According to SevenNet-0 (machine-learned potential), intermetallic Pt2NiCu9 in P4/mmm (-3% biaxial strain parallel to (110), zero out-of-plane strain) has an energy relative to the unstrained cell of 28.72 meV/atom and a mean in-plane stress, positive in tension of -13.52 GPa.

At the SevenNet-l3i5 (machine-learned potential) level, MnFe2Pd2Ni7 in Pmm2 (-0.8% uniaxial strain along [010]) shows an energy relative to the unstrained cell of 0.297 meV/atom and a uniaxial stress, positive in tension of -0.993 GPa.

At the MACE-MPA-0+D3(BJ) (machine-learned potential) level, SnSSe in P2/m (+1% strain applied along the [001] axis) shows an energy relative to the unstrained cell of 0.739 meV/atom and a uniaxial stress, positive in tension of 0.987 GPa.

According to PET-OMAD-S (machine-learned potential), ordered InAs0.5P0.5 in P-4m2 (+2.4% (001) biaxial strain) has an energy relative to the unstrained cell of 6.909 meV/atom and a mean in-plane stress, positive in tension of 1.689 GPa.